Simulation summary

boron nitride (0001) [P6₃/mmc] covered by PtSn (101̄1) [P6₃/mmc]
functional: r2SCAN+rVV10 with HSE06 band edges
remark: this method failed a lab check: a barrier's change between two metals on one substrate
electron barrier: 2.80 eV
hole barrier: 2.71 eV

tin dioxide (110) [P4₂/mnm] covered by Ta₃Al₂C (110) [P4₁32]
functional: r2SCAN+rVV10 with HSE06 band edges
remark: this method failed a lab check: a barrier's change between two metals on one substrate
electron barrier: -0.213 eV
hole barrier: 3.07 eV

rhodium (001)/Ca-ended calcium zirconate (010) interface
functional: r2SCAN+rVV10 with HSE06 band edges
electron barrier: 2.51 eV

barium stannate (100) [Pm3̄m] covered by trinickel diselenide (101̄1) [R32], fit 3
functional: r2SCAN+rVV10 with HSE06 band edges
remark: this method failed a lab check: a barrier's change between two metals on one substrate
electron barrier: 0.287 eV
hole barrier: 2.30 eV

lanthanum aluminate (101̄4) [R3̄c] covered by iridium oxide (100) [P4₂/mnm]
functional: r2SCAN+rVV10 with HSE06 band edges
remark: this method failed a lab check: a barrier's change between two metals on one substrate
electron barrier: 2.46 eV
hole barrier: 2.78 eV

P63/mmc NbSe2(0001) on Fm-3m HgF2(111)
functional: r2SCAN+rVV10 with HSE06 band edges
remark: this method failed a lab check: a barrier's change between two metals on one substrate
electron barrier: 0.303 eV
hole barrier: 2.18 eV

BST50 (110) [I4mm] [perovskite (100)] covered by indium (101) [I4/mmm]
functional: r2SCAN+rVV10 with HSE06 band edges
remark: this method failed a lab check: a barrier's change between two metals on one substrate
electron barrier: 0.125 eV
hole barrier: 3.18 eV

boron nitride (0001) [P6₃/mmc] covered by SrSn₂As₂ (0001) [R3̄m]
functional: r2SCAN+rVV10 with HSE06 band edges
remark: this method failed a lab check: a barrier's change between two metals on one substrate
electron barrier: 2.56 eV
hole barrier: 2.96 eV